{"formula": "e + YCl2(SH) → Cl + YCl(SH)+ + 2e (dissociative ionization, gas phase)", "xc": "CCSD(T)//ωB97X-D3(BJ)", "remark": "not checked against measurements", "minimum energy thermochemically required for the reaction at 0 K [eV]": 11.79}
{"formula": "one Cu atom on free-standing pristine monolayer GaS", "case": "where it lands, in a periodic sheet of 64 atoms", "xc": "r2SCAN+rVV10", "energy of the highest occupied state referenced to the atom-side vacuum level [eV]": -4.11, "lowest unoccupied eigenvalue aligned to the electrostatic vacuum potential on the atom's side [eV]": -3.74}
{"formula": "AlF3 in the amorphous phase", "case": "ligand transfer F* + SiHCl(CH3)2 → Cl* + SiHF(CH3)2, which hands Cl to a top Al atom (originally bonded to 5 F), 1.39 nm² surface cell", "xc": "HSE06-D3(BJ)//r2SCAN+rVV10", "remark": "not checked against measurements; one site of one small amorphous model", "E_ads before reaction (negative = bound) [eV]": -1.15, "E_rxn, isolated reactants to isolated products [eV]": -0.07, "reaction energy before product desorption, relative to the separated reactants [eV]": -0.47, "product desorption energy [eV]": 0.40}
{"formula": "O at the Al(111)/TiN(111) coincidence interface with Ti-terminated TiN", "case": "areal solute density 1/0.90 nm⁻², commensurate 13:12 surface cells, θ = 16.1°, ε(TiN) = -1.7%, -1.7%", "xc": "DFT (r2SCAN)", "remark": "not checked against measurements; an idealized interface, with no sites tried inside the TiN", "segregation energy at the most stable site, relative to an interstitial site in bulk Al (negative = favorable segregation) [eV]": -0.26}
{"formula": "TiN(001)/monoclinic HfO2(010)/TiN(001) capacitor", "case": "Hf atom (bonded to 5 O at 1.96 to 2.29 Å, 1 H at 2.07 Å and 1 N at 2.29 Å; bonded to the added H; 2.5 Å into the monoclinic HfO2(010) from the electrode's outer plane) at interstitial H (1.7 Å into the monoclinic HfO2(010) from the electrode's outer plane) in a stack", "xc": "r2SCAN ΔSCF", "remark": "atoms' shifts narrowly missed their lab check; one small model of the interface; the stack has a lower, rebuilt form; includes a wider rearrangement of the stack; atoms move off their sites; a final state screened by an electron from the metal, up to 1 eV under the poorly screened one; the oxide's binding energies are probably too high", "Fermi-referenced Hf 4f binding energy of the solid minus the vacuum-referenced value for HfF4 gas [eV]": -8.39}
{"formula": "α-quartz SiO2", "case": "Na at an interstitial site (Na_{i}), charge 0, spin 1/2, about C1 symmetry, nucleus: O with 2 Si at 1.60 to 1.72 Å and 1 Na at 2.18 Å, 1.72 Å from the atom with the most spin", "xc": "r2SCAN on HSE06 geometries", "remark": "this charge is never the stable one", "electric quadrupole interaction constant eQV_zz/h of O-17 [MHz]": -5.61, "∫(ρ↑ − ρ↓) dV over the atom's Voronoi cell [electrons]": 0.021}
{"formula": "O vacancy near the amorphous HfO2/amorphous In2O3 interface", "case": "site in the amorphous HfO2 film, 5.5 Å off interface 2, CN = 4 (Hf), electron chemical potential at the a-In2O3 VBM, with respect to O2 molecules", "xc": "DFT (r2SCAN)", "remark": "one site in one model; a lower structure may be missing; not checked against measurements", "formation energy, charge state +2 [eV]": -0.37}
{"formula": "amorphous HfO2 surface with an OH density of 6.7 nm⁻²", "case": "reaction [C2H5O]* + Hf(NMe2)4 → NMe2* + [C2H5O]Hf(NMe2)3 (Hf(NMe2)4 = tetrakis(dimethylamido)hafnium) at a full inhibitor layer of ethanol (bound by EtOH + OH* → C2H5O* + H2O; 5.9 per nm²), 1.19 nm² surface unit cell, gas-phase pressure of 10 Pa", "xc": "transition-state theory on ωB97M-V//r2SCAN+rVV10", "remark": "not checked against measurements; from a constrained structure, not a true saddle; one patch of a glass that a learned potential made; with estimated vibrations", "kB T² d ln k/dT for the reaction from the adsorbed state at 250 °C [eV]": 2.43, "base-10 logarithm of the unimolecular rate constant from the adsorbed state in s⁻¹ at 250 °C": -15.9, "log10(k_rev/s⁻¹) at 250 °C": -4.2, "base-10 logarithm of the reactive sticking coefficient, 250 °C": -26.7}
{"formula": "c-Si", "case": "F at an interstitial site complexed with C at an interstitial site (F_{i}–C_{i}), charge 0, Cs symmetry, local vibrational mode: the 3rd highest of 3, mainly a stretch of Si-F", "xc": "DFT (r2SCAN)", "mode kinetic energy fraction on the defect F": 0.61, "fraction of the mode's kinetic energy on a Si atom 1.65 Å from the defect's F atom": 0.35, "mode kinetic energy fraction on the defect C": 0.03, "angle of the mode eigenvector to a ⟨110⟩ axis at the defect's fluorine atom [°]": 11}
{"formula": "HfGeTe", "sg": "#129", "case": "r2SCAN-optimized geometry", "xc": "DFT-PBEsol", "ρλ along the a axis at constant λ [×10⁻¹⁶ Ω m²]": 21.2, "resistivity–mean free path product for transport along c, constant-λ approximation [×10⁻¹⁶ Ω m²]": 211, "ρ×λ figure of merit (constant mean free path, from the isotropic average of the conductivity tensor) [×10⁻¹⁶ Ω m²]": 30.2}
{"formula": "In4PtSr", "sg": "#63", "case": "geometry optimized at the r²SCAN level, axis convention a < c < b", "xc": "DFT-PBEsol", "⟨vF⟩ [×10⁵ m/s]": 8.09}
{"formula": "anatase TiO2 co-doped with 2 Ga and 2 Sb on Ti sites per 8 formula units", "case": "energetically preferred among sampled configurations, mechanically free", "xc": "DFT-PBEsol", "remark": "the same calculation in r2SCAN+rVV10 missed its lab check; these methods wrongly put other TiO2 phases below rutile", "energy with the rutile phase taken as zero [meV per formula unit]": 108.6}